PBE+D3(BJ) gives the (001) surface of LiF (Fm-3m) (5.9 Å film) an E_surf of 0.67 J/m^2. When LiF (Fm-3m) is measured, the surface energy is 0.34 J/m² (experimental).
MACE-MPA-0+D3(BJ) (machine-learned potential) gives the (10-10) surface of α-quartz SiO2 (P3121) (5.7 Å film) an E_surf of 2.02 J/m^2. Experimentally, it has a surface energy of 1 J/m² (quartz, single crystal, (10-10) face).
DFT-PBEsol predicts that the (11-20) surface of TaNbC2 (R-3m) (6.3 Å film) has an E_surf of 3.52 J/m^2.
DFT-PBE predicts that tetragonal ordered HfTa₀.₅Nb₀.₅C₂ (110) (P4/mmm) (9.1 Å slab) has an E_surf of 1.47 J/m^2.
DFT (r2SCAN) predicts that the (11-20) surface of FeCo5 (P-6m2) (4.9 Å film) (remark: doubtful: it includes the strain energy of another functional's geometry) has an E_surf of 2.37 J/m^2.
DFT-PBE gives hexagonal W₂AlN (101̄0) (P6₃/mmc) (7.4 Å slab) an E_surf of 2.50 J/m^2.
PET-MAD-S 1.6 (machine-learned potential) gives rhombohedral Sn₄As₃ (101̄1) (R3̄m) (7.0 Å slab) an E_surf of 0.53 J/m^2.
r2SCAN+rVV10 gives orthorhombic Fe₃CoPdNi (010) (Amm2) (3.6 Å slab) (remark: doubtful: it includes the strain energy of another functional's geometry) an E_surf of 2.37 J/m^2.
DFT-PBEsol gives orthorhombic Pd₃P (010) (Pnma) (11.1 Å slab) an E_surf of 1.49 J/m^2.
DFT-PBE gives monoclinic AlBN₂ (010) (Cm) (8.1 Å slab) (remark: doubtful: it includes the strain energy of another functional's geometry) an E_surf of 1.34 J/m^2.
PET-OMat-S+D3(BJ) (machine-learned potential) predicts that tetragonal Mg₂CdO₃ (110) (I4/mmm) (8.9 Å slab) has an E_surf of 0.84 J/m^2.
optB86b-vdW gives ThCr2Si2-type BaZn₂P₂ (100) (7.9 Å slab) (remark: doubtful: it includes the strain energy of another functional's geometry) an E_surf of 0.97 J/m^2.
PET-MAD-S 1.6 (machine-learned potential) predicts that the (11-20) surface of GaAlSb2 (R3m) (8.7 Å film) has an E_surf of 0.62 J/m^2.
optB86b-vdW gives L12 TiZn₃ (111) (11.1 Å slab) (remark: doubtful: it includes the strain energy of another functional's geometry) an E_surf of 1.68 J/m^2.
DFT (r2SCAN) gives hexagonal Nb₂MoCN₂ (112̄0) (P6̄m2) (8.9 Å slab) (remark: doubtful: it includes the strain energy of another functional's geometry) an E_surf of 2.75 J/m^2.
DFT-PBE predicts that tetragonal KHF₂ (100) (8.2 Å slab) (remark: doubtful: it includes the strain energy of another functional's geometry) has an E_surf of 0.28 J/m^2.